Calculated properties

Task: estimate the HISS result for the N_C defect (site 1 of 4) in Ta5Nb3C8 in #166 (12.5% N substitution).
Answer: average DOS within approximately ±0.4 eV of the Fermi level 0.262 states/eV per atom

Task: estimate the r²SCAN result for YAgSe2(001) in #113 (12.8-Å-thick slab).
Answer: ionization energy 5.46 eV

Task: estimate the r²SCAN result for HfNb2MoC4(010) in #12 (7.9-Å-thick slab).
Answer: surface energy per unit area 3.13 J/m^2

Q: What does PET-OMat-S (machine-learned potential) give for the neutral Ru_Co defect in RuRhCo in #156 (relative to the pure elements, supercell of 27 atoms)?
A: The E_f is -0.01 eV.

Task: estimate the SevenNet-0 (machine-learned potential) result for Mg2MnCdS2Te2 in Cm.
Answer: enthalpy of formation -0.79 eV/atom

Q: What does PBEsol+D3(BJ) give for the Ga_Ge defect in GeSi4C4Sn in #82 (1-in-4 replacement) (remark: doubtful: the moment doesn't fit the electron count, so bands are partly filled on this k-mesh)?
A: The cell spin magnetic moment is 0.816 μB and the maximum local spin moment is 0.085 μB.

Q: What does r²SCAN give for Ta3NbW4 in #47?
A: The average DOS within approximately ±0.4 eV of the Fermi level is 0.736 states/eV per atom.

Q: What does HISS give for a free-standing 2D crystal of Ga2SeS in #10 (1 layer thick)?
A: The average electron effective mass is 0.24 mₑ.

Task: estimate the MS-B86bl result for PtTe5(100) in #65 (8.2-Å-thick slab).
Answer: calculated electronic band gap 0.00 eV

Q: What does SOGGA give for Nb2O5 in #59?
A: The hole effective mass (harmonic mean over directions) is 2.183 mₑ.

Q: What does BLYP give for Mg14GaSn in #187?
A: The average DOS within approximately ±0.4 eV of the Fermi level is 0.419 states/eV per atom.

Task: estimate the r²SCAN result for Pd substituting for In in rock-salt InN in Fm-3m (1 in 16).
Answer: lattice parameter a 4.643 Å, average distance from the dopant site to its 6 nearest neighbors 2.302 Å and ΔV/V (per-atom volumes) -0.780 %